Simulation summary

Q: What does WC give for ordered Si0.5Ge0.5 [Cm] (remark: doubtful: it includes the strain energy of another functional's geometry)?
A: The E − E(Pmma ordering) is 0.384 meV/atom.